{"compound": "first activated complex formed as HBr splits the gallium–antimony bond of GaCl₂(H₂O)-SbH₂ (a cluster mimicking GaSb) in aqueous solution", "system": "3 further explicit waters, etchant at 1 mol/L, its parts already together, a path on which the metal first binds the new group; at this point: Ga-Br forms and Ga-O breaks", "method": "ωB97M-V/SMD//B3LYP-D4", "Ga-Sb Wiberg bond order (bond to the leaving group)": 0.99, "intrinsic atomic orbital charge on the central Ga [e]": 0.54, "intrinsic atomic orbital charge on the leaving Sb [e]": 0.21, "Ga-Br Wiberg bond order (forming bond)": 0.29}